otherwise Cl-covered Ge(001)-2×1, reaction Si2H6(g) → SiH3* + SiH3* (dissociative adsorption) at the two atoms of one dimer (bare Ge and bare Ge), 2.56 nm² cell; transition-state theory on rev-vdW-DF2//r²SCAN+rVV10 (remark: r2SCAN+rVV10 missed its lab check on barriers; the saddle may be that of another motion); log10(rate/s⁻¹) per free site from the gas at 1 Torr, 300 °C 4.1; log10(rate/s⁻¹) per free site from the gas at 1 Torr, 400 °C 3.7; log10(rate/s⁻¹) per free site from the gas at 1 Torr, 500 °C 3.5; log₁₀ of the first-order rate constant for reaction from the adsorbed state, in s⁻¹, at 300 °C 8.5; log₁₀ of the first-order rate constant for reaction from the adsorbed state, in s⁻¹, at 400 °C 9.2; log₁₀ of the first-order rate constant for reaction from the adsorbed state, in s⁻¹, at 500 °C 9.7
clean Si0.5Ge0.5(001)-2×1, strained to the lattice of Si (−2.0%), reaction SiH4(g) → SiH3* + H* (dissociative adsorption) at the two atoms of one dimer (bare Ge and bare Ge), 2.36 nm² cell; transition-state theory on RPBE//r²SCAN+rVV10 (remark: r2SCAN+rVV10 missed its lab check on barriers; one random arrangement of the alloy); log10(rate/s⁻¹) per free site from the gas at 1 Torr, 400 °C -3.5; log10(rate/s⁻¹) per free site from the gas at 1 Torr, 600 °C -1.9; log10(rate/s⁻¹) per free site from the gas at 1 Torr, 800 °C -0.9; log10(rate/s⁻¹) per free site from the gas at 1 Torr, 1000 °C -0.1
amorphous SiO2 with a surface OH concentration of 4.1 × 10¹⁴ cm⁻², etch step (*O)2SiF2 + HF(g) → (*O)SiF3 + *OH (HF breaking the Si-O back bond; once the site has reacted with 1 HF), initial bond lengths at one Si site: Si–F 1.57 and 1.58 Å, Si–O 1.59 and 1.61 Å, cell area 1.45 nm²; transition-state theory on ωB97M-V//r²SCAN+rVV10 with a CCSD(T) cluster correction (remark: r2SCAN+rVV10 missed its lab check on barriers; one patch of a glass that a learned potential made; one site of one small amorphous model; the surface is metastable, as it has a lower form); log10(rate/s⁻¹) per free site, from the gas at 1 Torr and 25 °C -12.9; log10(rate/s⁻¹) per free site, from the gas at 1 Torr and 250 °C -6.3; log10(rate/s⁻¹) per free site, from the gas at 1 Torr and 600 °C -2.7; log10 of the first-order rate constant in s⁻¹ for reaction of the adsorbed reactant at 25 °C -12.2; log10 of the first-order rate constant in s⁻¹ for reaction of the adsorbed reactant at 250 °C -1.6; log10 of the first-order rate constant in s⁻¹ for reaction of the adsorbed reactant at 600 °C 4.0
F-Si(111) surface with each top Si atom singly terminated, etch step (*Si)3SiF + H2O(g) → (*Si)2SiF(OH) + *SiH (H2O breaking the Si-Si back bond), simulation cell of 1.15 nm²; transition-state theory on HSE06-D3(BJ)//r²SCAN+rVV10 (remark: r2SCAN+rVV10 missed its lab check on barriers); log10(r/s⁻¹) for barrier crossing per vacant site from the gas at 1 Torr and 25 °C -19.1; log10(r/s⁻¹) for barrier crossing per vacant site from the gas at 1 Torr and 250 °C -10.0; log10(r/s⁻¹) for barrier crossing per vacant site from the gas at 1 Torr and 600 °C -4.9; base-10 logarithm of the first-order rate constant in s⁻¹ for reaction of the adsorbed reactant at 25 °C -11.8